HSE predicts that Sn2Ge2Te3Se (space group Cm) (remark: doubtful: it includes the strain energy of another functional's geometry) has a mixing enthalpy with respect to Pm SnGeTe2 and Pm SnGeSe2 of 3.808 meV per atom.
MACE-MPA-0 (machine-learned potential) predicts that Ti5HfN6 (space group C2/m) (remark: without LO-TO splitting) has a highest phonon wavenumber at q = 0 (without LO–TO splitting) of 596 cm^-1.
Measurements on CoSi2 (Fm-3m) find a work function of 4.4 eV. GGA-PBE predicts that the (110) surface plane of CaF2-type CoSi2 (7.6 Å film) has a work function φ of 4.9 eV.
GGA-PBE predicts that Pb3Zr2TiO9 (space group P3m1) has a unit-cell parameter a of 5.828 Å, a lattice parameter c of 7.274 Å, a density of 7.731 g/cm³, a mean nearest-neighbour (NN) spacing of 2.087 Å and an avg. distance from Pb to its 3 NNs of 2.478 Å.
GGA-PBEsol predicts that TiZrSi4 (space group Pmmn) has a calculated bandgap of 0.0 eV.
Measurements on the (111) surface of Au (Fm-3m) find a work function of 5.3 eV (single crystal, (111) face). PBE+SOC gives the (111) surface plane of fcc Au (4.7 Å film) a work function φ of 5.3 eV.
vdW-DF2 gives a 2D sheet of PbO (space group Pmn21) (2 layers) an ionization energy of 4.6 eV.
GGA-PBEsol predicts that the (111) surface plane of antifluorite Li2Se (10.3 Å film) has a surface energy of 0.3 J/m².
r²SCAN gives the (11-20) surface plane of AgHF2 (space group R-3m) (9.3 Å film) an electron affinity χ of 3.8 eV.
GGA-PBEsol predicts that Ti3AlN4 (space group P-43m) has an average volume per atom of 12 Å3/atom.
DFT-LDA predicts that the (11-20) surface plane of In2NP (space group P3m1) (5.7 Å film) has an ionization energy of 5.4 eV.
r²SCAN predicts that an As atom occupying a N lattice site in wurtzite InN (1 in 18) has a substitution energy of 1.0 eV.
r²SCAN gives the (10-10) surface plane of NiAs-type SnIr (space group P63/mmc) (13.8 Å film) a calculated bandgap of 0.0 eV.
PET-MAD-S 1.6+D3(BJ) (machine-learned potential) predicts that the (010) surface of GaB2N2As (space group Cm) (6.0 Å film) (remark: doubtful: the cells may differ in a second way, such as a distortion that only some of them made, so their differences needn't come from the stated change) has a surface energy of -0.2 J/m².
GGA-PBEsol predicts that the (101) surface of ThCr2Si2-type LaCo2P2 (space group I4/mmm) (10.6 Å film) has an electronic DOS in a window of about ±0.2 eV centered on the Fermi energy of 0.795 states/eV per atom and a maximum atom-resolved spin moment of 0.000 Bohr magnetons.
DFT-LDA gives the (100) surface plane of Ag2SrAs2 (space group P4/nmm) (8.8 Å film) (remark: doubtful: it includes the strain energy of another functional's geometry) a surface energy of 0.9 J/m².